* HfZrO4 (Cmmm), interstitial C: r²SCAN with HSE06 band edges (remark: a lower state may be missing) zero-phonon line for hole capture in charge state 0 2.85 eV, dFC (hole capture, initial charge state 0) 1.28 eV, full width at half maximum of the emission band at 300 K for hole capture at charge 0 0.78 eV
* zincblende AlP (F-43m), Y incorporated on the Al sublattice (YAl): DD-RSH-CAM (remark: not converged with the cell's size; a charge may not be stable) zero-phonon energy for electron capture at a centre of charge +1 2.24 eV, structural relaxation energy after a defect of charge +1 captures an electron 0.44 eV, mean energy of the phonons coupled to electron capture by a center of charge +1 30 meV, lower-bound estimate of the Huang–Rhys parameter S for electron trapping in charge state +1 14.7, classical barrier height Eb for radiationless electron capture at defect charge +1 1.81 eV, luminescence band maximum for radiative capture of an electron by the defect with charge +1 1.79 eV
* alpha-quartz SiO2, Ce incorporated on the Si sublattice (CeSi): r²SCAN with HSE06 band edges (remark: not checked against measurements) zero-phonon line for hole capture in charge state -1 5.15 eV, dFC (hole capture, initial charge state -1) 1.08 eV, average phonon energy ⟨ħω⟩ for hole trapping at a defect of charge -1 89 meV, lower bound to the Huang-Rhys S factor for hole capture at a centre in charge state -1 12.1, ΔEb (classical, nonradiative hole capture, q = -1) 3.81 eV, full width at half maximum of the emission band at 300 K for hole capture at charge -1 0.76 eV
* beta-Si3N4 (P63/m), interstitial Cr: r²SCAN with HSE06 band edges (remark: a lower state may be missing) zero-phonon energy for electron capture at a centre of charge +2 3.99 eV, structural relaxation energy after a defect of charge +2 captures an electron 0.90 eV, mean energy of the phonons coupled to electron capture by a center of charge +2 67 meV, classical barrier height Eb for radiationless electron capture at defect charge +2 2.64 eV, full width at half maximum of the emission band at 300 K for electron capture at charge +2 0.63 eV
* InAl7N8 (Cm), Cd incorporated on the In sublattice (CdIn), an ordered alloy: HSE06 (remark: a lower state may be missing; not checked against measurements) zero-phonon energy for electron capture at a centre of charge 0 3.56 eV, structural relaxation energy after a defect of charge 0 captures an electron 0.47 eV, mean energy of the phonons coupled to electron capture by a center of charge 0 78 meV, lower-bound estimate of the Huang–Rhys parameter S for electron trapping in charge state 0 6.0, classical barrier height Eb for radiationless electron capture at defect charge 0 5.11 eV, luminescence band maximum for radiative capture of an electron by the defect with charge 0 3.10 eV
* 4H-SiC, Cr interstitial (Cr_i): HSE06 (remark: a lower state may be missing; this method missed its lab check on levels) zero-phonon energy for electron capture at a centre of charge +2 1.99 eV, structural relaxation energy after a defect of charge +2 captures an electron 0.35 eV, mean energy of the phonons coupled to electron capture by a center of charge +2 96 meV, lower-bound estimate of the Huang–Rhys parameter S for electron trapping in charge state +2 3.6, classical barrier height Eb for radiationless electron capture at defect charge +2 1.95 eV, luminescence band maximum for radiative capture of an electron by the defect with charge +2 1.65 eV
* wurtzite GaN, Ti interstitial (Ti_i): r²SCAN with HSE06 band edges (remark: a lower state may be missing; an unsure finite-size correction) zero-phonon line for hole capture in charge state +2 1.89 eV, dFC (hole capture, initial charge state +2) 0.83 eV, average phonon energy ⟨ħω⟩ for hole trapping at a defect of charge +2 61 meV, ΔEb (classical, nonradiative hole capture, q = +2) 0.34 eV, full width at half maximum of the emission band at 300 K for hole capture at charge +2 0.58 eV
* orthorhombic perovskite PbZrO3 (Pbam), Mg incorporated on the Pb sublattice (MgPb), on the 4g site with 4 O neighbours at a mean 2.50 Å: r²SCAN with HSE06 band edges (remark: may be too deep) zero-phonon line for hole capture in charge state -2 3.20 eV, dFC (hole capture, initial charge state -2) 0.71 eV, average phonon energy ⟨ħω⟩ for hole trapping at a defect of charge -2 46 meV, ΔEb (classical, nonradiative hole capture, q = -2) 2.17 eV, full width at half maximum of the emission band at 300 K for hole capture at charge -2 0.51 eV
* wurtzite AlN (P63mc), Bi on Al's site: HSE06 zero-phonon energy for electron capture at a centre of charge +1 2.98 eV, structural relaxation energy after a defect of charge +1 captures an electron 0.71 eV, mean energy of the phonons coupled to electron capture by a center of charge +1 83 meV, lower-bound estimate of the Huang–Rhys parameter S for electron trapping in charge state +1 8.6, classical barrier height Eb for radiationless electron capture at defect charge +1 1.79 eV, luminescence band maximum for radiative capture of an electron by the defect with charge +1 2.26 eV
* wurtzite BeO (P63mc), Cl on O's site: r²SCAN with HSE06 band edges (remark: a charge may not be stable; this method missed its lab check on levels) zero-phonon line for hole capture in charge state 0 8.46 eV, dFC (hole capture, initial charge state 0) 2.57 eV, average phonon energy ⟨ħω⟩ for hole trapping at a defect of charge 0 103 meV, lower bound to the Huang-Rhys S factor for hole capture at a centre in charge state 0 24.9, ΔEb (classical, nonradiative hole capture, q = 0) 3.36 eV, full width at half maximum of the emission band at 300 K for hole capture at charge 0 1.24 eV
* diamond-cubic Ge, W interstitial (W_i): r²SCAN with HSE06 band edges (remark: an unsure finite-size correction; a lower state may be missing; this method missed its lab check on levels) zero-phonon line for hole capture in charge state 0 0.45 eV, dFC (hole capture, initial charge state 0) 0.43 eV, average phonon energy ⟨ħω⟩ for hole trapping at a defect of charge 0 14 meV, lower bound to the Huang-Rhys S factor for hole capture at a centre in charge state 0 31.1, ΔEb (classical, nonradiative hole capture, q = 0) 0.00 eV
* YAG (Y3Al5O12) (Ia-3d), C on Al's site, on the 24d site with 4 O neighbours at a mean 1.77 Å: r²SCAN with HSE06 band edges (remark: this method missed its lab check on levels) zero-phonon line for hole capture in charge state -1 4.70 eV, dFC (hole capture, initial charge state -1) 2.68 eV, average phonon energy ⟨ħω⟩ for hole trapping at a defect of charge -1 62 meV, lower bound to the Huang-Rhys S factor for hole capture at a centre in charge state -1 43.4, ΔEb (classical, nonradiative hole capture, q = -1) 0.38 eV, full width at half maximum of the emission band at 300 K for hole capture at charge -1 1.05 eV
* cubic Y2O3 (Ia-3), Zn incorporated on the Y sublattice (ZnY), on the 24d site with 6 O neighbours at a mean 2.28 Å: r²SCAN with HSE06 band edges + a polaron self-interaction correction (remark: this method missed its lab check on levels) zero-phonon energy for electron capture at a centre of charge 0 4.23 eV, structural relaxation energy after a defect of charge 0 captures an electron 1.06 eV, mean energy of the phonons coupled to electron capture by a center of charge 0 49 meV, lower-bound estimate of the Huang–Rhys parameter S for electron trapping in charge state 0 21.9, classical barrier height Eb for radiationless electron capture at defect charge 0 2.35 eV, full width at half maximum of the emission band at 300 K for electron capture at charge 0 0.62 eV
* ZrSiO4 (I41/amd), F incorporated on the O sublattice (FO): r²SCAN with HSE06 band edges + a polaron self-interaction correction (remark: a charge may not be stable; this method missed its lab check on levels) zero-phonon line for hole capture in charge state 0 5.28 eV, dFC (hole capture, initial charge state 0) 0.82 eV, average phonon energy ⟨ħω⟩ for hole trapping at a defect of charge 0 92 meV, lower bound to the Huang-Rhys S factor for hole capture at a centre in charge state 0 8.9, ΔEb (classical, nonradiative hole capture, q = 0) 6.12 eV, full width at half maximum of the emission band at 300 K for hole capture at charge 0 0.66 eV
* hexagonal La2O3 (P-3m1), Ge on La's site: r²SCAN with HSE06 band edges (remark: this method missed its lab check on levels) zero-phonon line for hole capture in charge state -1 2.78 eV, dFC (hole capture, initial charge state -1) 1.14 eV, average phonon energy ⟨ħω⟩ for hole trapping at a defect of charge -1 49 meV, ΔEb (classical, nonradiative hole capture, q = -1) 0.60 eV, full width at half maximum of the emission band at 300 K for hole capture at charge -1 0.65 eV
* C (Fd-3m), substitutional Ba atom (BaC): DD-RSH-CAM (remark: not converged with the cell's size) zero-phonon energy for electron capture at a centre of charge +1 3.64 eV, structural relaxation energy after a defect of charge +1 captures an electron 0.30 eV, mean energy of the phonons coupled to electron capture by a center of charge +1 79 meV, lower-bound estimate of the Huang–Rhys parameter S for electron trapping in charge state +1 3.8, classical barrier height Eb for radiationless electron capture at defect charge +1 9.38 eV, luminescence band maximum for radiative capture of an electron by the defect with charge +1 3.34 eV
* ZrO2 (P42/nmc), Ga incorporated on the Zr sublattice (GaZr): r²SCAN with HSE06 band edges (remark: this method missed its lab check on levels) zero-phonon energy for electron capture at a centre of charge 0 4.80 eV, structural relaxation energy after a defect of charge 0 captures an electron 1.41 eV, mean energy of the phonons coupled to electron capture by a center of charge 0 50 meV, lower-bound estimate of the Huang–Rhys parameter S for electron trapping in charge state 0 28.3, classical barrier height Eb for radiationless electron capture at defect charge 0 2.04 eV, full width at half maximum of the emission band at 300 K for electron capture at charge 0 0.72 eV
* MgO (Fm-3m), Nb on Mg's site: r²SCAN with HSE06 band edges zero-phonon line for hole capture in charge state +1 3.68 eV, dFC (hole capture, initial charge state +1) 1.30 eV, average phonon energy ⟨ħω⟩ for hole trapping at a defect of charge +1 79 meV, lower bound to the Huang-Rhys S factor for hole capture at a centre in charge state +1 16.5, ΔEb (classical, nonradiative hole capture, q = +1) 1.09 eV, full width at half maximum of the emission band at 300 K for hole capture at charge +1 0.79 eV
* rhombohedral YOF (R-3m), Ti on Y's site: r²SCAN with HSE06 band edges (remark: this method missed its lab check on levels) zero-phonon line for hole capture in charge state 0 4.26 eV, dFC (hole capture, initial charge state 0) 1.38 eV, average phonon energy ⟨ħω⟩ for hole trapping at a defect of charge 0 65 meV, lower bound to the Huang-Rhys S factor for hole capture at a centre in charge state 0 21.3, ΔEb (classical, nonradiative hole capture, q = 0) 1.51 eV, full width at half maximum of the emission band at 300 K for hole capture at charge 0 0.76 eV
* monoclinic As2Se3, Ga incorporated on the As sublattice (GaAs), on the 4e site with 3 Se neighbours at a mean 2.42 Å: r²SCAN+rVV10 with HSE06 band edges (remark: a lower state may be missing) zero-phonon line for hole capture in charge state -2 1.65 eV, dFC (hole capture, initial charge state -2) 0.58 eV, average phonon energy ⟨ħω⟩ for hole trapping at a defect of charge -2 15 meV, ΔEb (classical, nonradiative hole capture, q = -2) 0.50 eV, full width at half maximum of the emission band at 300 K for hole capture at charge -2 0.41 eV
* B-Ta2O5, Pt incorporated on the Ta sublattice (PtTa): r²SCAN with HSE06 band edges zero-phonon energy for electron capture at a centre of charge 0 3.22 eV, structural relaxation energy after a defect of charge 0 captures an electron 0.91 eV, mean energy of the phonons coupled to electron capture by a center of charge 0 68 meV, lower-bound estimate of the Huang–Rhys parameter S for electron trapping in charge state 0 13.4, classical barrier height Eb for radiationless electron capture at defect charge 0 1.47 eV, full width at half maximum of the emission band at 300 K for electron capture at charge 0 0.63 eV
* Cu2O (Pn-3m), Fe on Cu's site: HSE06 (remark: this method missed its lab check on levels) zero-phonon energy for electron capture at a centre of charge +1 1.05 eV, structural relaxation energy after a defect of charge +1 captures an electron 0.08 eV, luminescence band maximum for radiative capture of an electron by the defect with charge +1 0.96 eV, full width at half maximum of the emission band at 300 K for electron capture at charge +1 0.16 eV
* 3R-MoS2 (R3m), Ge incorporated on the Mo sublattice (GeMo): DD-RSH-CAM zero-phonon energy for electron capture at a centre of charge -1 0.73 eV, structural relaxation energy after a defect of charge -1 captures an electron 0.03 eV, luminescence band maximum for radiative capture of an electron by the defect with charge -1 0.70 eV, full width at half maximum of the emission band at 300 K for electron capture at charge -1 0.10 eV
* GaAl7N8 (Cm), Sb incorporated on the Al sublattice (SbAl), an ordered alloy, on the 4b site with 4 N neighbours at a mean 1.89 Å: r²SCAN with HSE06 band edges (remark: an unsure finite-size correction) zero-phonon line for hole capture in charge state +1 3.04 eV, dFC (hole capture, initial charge state +1) 0.97 eV, average phonon energy ⟨ħω⟩ for hole trapping at a defect of charge +1 75 meV, lower bound to the Huang-Rhys S factor for hole capture at a centre in charge state +1 12.9, ΔEb (classical, nonradiative hole capture, q = +1) 1.11 eV, full width at half maximum of the emission band at 300 K for hole capture at charge +1 0.67 eV
* alpha-Ga2O3 (R-3c), Ag on Ga's site: r²SCAN with HSE06 band edges zero-phonon line for hole capture in charge state -1 2.78 eV, dFC (hole capture, initial charge state -1) 0.92 eV, average phonon energy ⟨ħω⟩ for hole trapping at a defect of charge -1 56 meV, lower bound to the Huang-Rhys S factor for hole capture at a centre in charge state -1 16.4, ΔEb (classical, nonradiative hole capture, q = -1) 0.94 eV, full width at half maximum of the emission band at 300 K for hole capture at charge -1 0.60 eV
* rutile SnO2 (P42/mnm), Cu on Sn's site: HSE06 (remark: this method missed its lab check on levels) zero-phonon energy for electron capture at a centre of charge 0 2.11 eV, structural relaxation energy after a defect of charge 0 captures an electron 1.00 eV, mean energy of the phonons coupled to electron capture by a center of charge 0 47 meV, lower-bound estimate of the Huang–Rhys parameter S for electron trapping in charge state 0 21.2, classical barrier height Eb for radiationless electron capture at defect charge 0 0.30 eV, luminescence band maximum for radiative capture of an electron by the defect with charge 0 1.10 eV
* zincblende GeSi, Cd incorporated on the Ge sublattice (CdGe): r²SCAN with HSE06 band edges (remark: a charge may not be stable) zero-phonon energy for electron capture at a centre of charge 0 0.69 eV
* YAl3N4 (Cm), Ta incorporated on the Al sublattice (TaAl), an ordered alloy, on the 2a site with 4 N neighbours at a mean 1.95 Å: HSE06 zero-phonon line for hole capture in charge state +1 2.90 eV, dFC (hole capture, initial charge state +1) 0.88 eV, average phonon energy ⟨ħω⟩ for hole trapping at a defect of charge +1 71 meV, lower bound to the Huang-Rhys S factor for hole capture at a centre in charge state +1 12.4, ΔEb (classical, nonradiative hole capture, q = +1) 1.17 eV, luminescence peak if a centre of charge +1 captures a hole radiatively 2.03 eV
* zincblende GaSb (F-43m), N interstitial (N_i): DD-RSH-CAM (remark: an unsure finite-size correction; a lower state may be missing; this method missed its lab check on levels) zero-phonon energy for electron capture at a centre of charge 0 0.66 eV, structural relaxation energy after a defect of charge 0 captures an electron 0.28 eV, mean energy of the phonons coupled to electron capture by a center of charge 0 26 meV, classical barrier height Eb for radiationless electron capture at defect charge 0 0.13 eV, luminescence band maximum for radiative capture of an electron by the defect with charge 0 0.38 eV, full width at half maximum of the emission band at 300 K for electron capture at charge 0 0.29 eV
* Si2ON2 (Cmc21), Sb incorporated on the Si sublattice (SbSi): HSE06 (remark: a charge may not be stable; this method missed its lab check on levels) zero-phonon energy for electron capture at a centre of charge 0 3.33 eV, structural relaxation energy after a defect of charge 0 captures an electron 1.35 eV, mean energy of the phonons coupled to electron capture by a center of charge 0 80 meV, lower-bound estimate of the Huang–Rhys parameter S for electron trapping in charge state 0 16.8, classical barrier height Eb for radiationless electron capture at defect charge 0 0.72 eV, luminescence band maximum for radiative capture of an electron by the defect with charge 0 1.97 eV
* cubic ZnTe, Si incorporated on the Te sublattice (SiTe): r²SCAN+rVV10 with HSE06 band edges zero-phonon energy for electron capture at a centre of charge -1 1.18 eV, structural relaxation energy after a defect of charge -1 captures an electron 0.23 eV, mean energy of the phonons coupled to electron capture by a center of charge -1 26 meV, lower-bound estimate of the Huang–Rhys parameter S for electron trapping in charge state -1 8.9, classical barrier height Eb for radiationless electron capture at defect charge -1 0.97 eV, full width at half maximum of the emission band at 300 K for electron capture at charge -1 0.27 eV
* alpha-CaF2, B incorporated on the Ca sublattice (BCa): HSE06 (remark: this method missed its lab check on levels) zero-phonon line for hole capture in charge state -2 8.40 eV, dFC (hole capture, initial charge state -2) 1.94 eV, average phonon energy ⟨ħω⟩ for hole trapping at a defect of charge -2 78 meV, lower bound to the Huang-Rhys S factor for hole capture at a centre in charge state -2 24.9, ΔEb (classical, nonradiative hole capture, q = -2) 5.38 eV, luminescence peak if a centre of charge -2 captures a hole radiatively 6.46 eV